| formula | symmetry | case | method | result | observed |
|---|---|---|---|---|---|
| NbRu2Al | No. 123 | - | DFT-PBE | crystal density 9.022 g/cm3; mean nearest-neighbour (NN) spacing 2.670 Å; unit-cell parameter a 3.116 Å; c lattice constant 6.103 Å; mean distance between the niobium site and the 8 closest atoms 2.700 Å | - |
| PbSrTi2O6 | No. 121 | - | DFT-PBE | crystal density 6.550 g/cm3; mean nearest-neighbour (NN) spacing 2.122 Å; unit-cell parameter a 5.581 Å; c lattice constant 7.920 Å; mean distance between the titanium site and the 6 closest atoms 1.979 Å | - |
| BiP3Se2Te4 | No. 44 | - | DFT-PBEsol | crystal density 6.606 g/cm3; mean nearest-neighbour (NN) spacing 2.793 Å; unit-cell parameter a 3.994 Å; lattice constant b 5.802 Å; c lattice constant 21.05 Å; mean distance between the phosphorus site and the 6 closest atoms 2.829 Å | - |
| InP | - | +1.2% (001) biaxial strain | DFT-PBEsol | crystal density 4.719 g/cm3; mean nearest-neighbour (NN) spacing 2.554 Å; minimum first-shell distance around P 2.554 Å; longest P–X distance (X = first-shell neighbor) 2.554 Å; perpendicular strain ε_⊥ along the (001) normal -1.353 % | unstrained InP (F-43m): density = 4.787 g/cm³ (300 K) |
| Cu4Ga4S3Se5 | No. 156 | - | PBE+D3(BJ) | crystal density 5.062 g/cm3; mean nearest-neighbour (NN) spacing 2.368 Å; unit-cell parameter a 3.794 Å; c lattice constant 26.95 Å; mean distance between the copper site and the 4 closest atoms 2.329 Å | - |
| ZnCdCu2F8 | Cmme | - | DFT-PBE | crystal density 5.243 g/cm3; mean nearest-neighbour (NN) spacing 1.978 Å; unit-cell parameter a 7.563 Å; lattice constant b 10.23 Å; c lattice constant 7.477 Å | - |
| LiNb2O4 | No. 227 | - | DFT-PBEsol | crystal density 5.552 g/cm3; mean nearest-neighbour (NN) spacing 1.947 Å; unit-cell parameter a 8.501 Å; mean distance between the niobium site and the 6 closest atoms 2.099 Å | - |
| Na2Al2SiSn | No. 99 | - | DFT-PBE | crystal density 2.928 g/cm3; mean nearest-neighbour (NN) spacing 2.835 Å; unit-cell parameter a 4.271 Å; c lattice constant 7.673 Å; mean distance between the tin site and the 4 closest atoms 2.811 Å | - |
| L12 Ni3Fe | - | -0.5% strain applied along the [001] axis | DFT (LDA) | crystal density 9.398 g/cm3; mean nearest-neighbour (NN) spacing 2.435 Å; minimum first-shell distance around Ni 2.435 Å; longest Ni–X distance (X = first-shell neighbor) 2.444 Å; average Poisson strain 0.190 % | - |
| Y2ScAlN4 | R-3m | - | DFT-PBE | crystal density 5.139 g/cm3; mean nearest-neighbour (NN) spacing 2.279 Å; unit-cell parameter a 3.282 Å; c lattice constant 31.77 Å; mean distance between the aluminum site and the 6 closest atoms 2.201 Å | - |
| GaAl2P3 | P-3m1 | - | DFT-PBE | crystal density 3.609 g/cm3; mean nearest-neighbour (NN) spacing 2.542 Å; unit-cell parameter a 3.607 Å; c lattice constant 17.69 Å; mean distance between the phosphorus site and the 6 closest atoms 2.552 Å | - |
| Cu2GaBS4 | No. 82 | - | DFT-PBEsol | crystal density 4.371 g/cm3; mean nearest-neighbour (NN) spacing 2.064 Å; unit-cell parameter a 5.094 Å; c lattice constant 9.835 Å; mean distance between the boron site and the 4 closest atoms 1.938 Å | - |
| RbAgGeF6 | No. 156 | - | DFT-PBE | crystal density 4.085 g/cm3; mean nearest-neighbour (NN) spacing 2.025 Å; unit-cell parameter a 5.765 Å; c lattice constant 5.365 Å; mean distance between the silver site and the 12 closest atoms 2.925 Å | - |
| ZrZn3 | P63/mmc | - | DFT-PBE | crystal density 7.230 g/cm3; mean nearest-neighbour (NN) spacing 2.747 Å; unit-cell parameter a 5.899 Å; c lattice constant 4.379 Å; mean distance between the zirconium site and the 12 closest atoms 2.890 Å | - |
| Nb2As3 | No. 12 | - | DFT-PBEsol | crystal density 7.343 g/cm3; mean nearest-neighbour (NN) spacing 2.565 Å; unit-cell parameter a 13.69 Å; lattice constant b 3.296 Å; c lattice constant 9.967 Å; cell angle beta (conventional cell) 124.3 deg | - |
| Ba3ZrRuSnO9 | No. 38 | - | DFT-PBE | crystal density 6.727 g/cm3; mean nearest-neighbour (NN) spacing 2.213 Å; unit-cell parameter a 4.150 Å; lattice constant b 5.865 Å; c lattice constant 17.58 Å; mean distance between the ruthenium site and the 6 closest atoms 2.045 Å | - |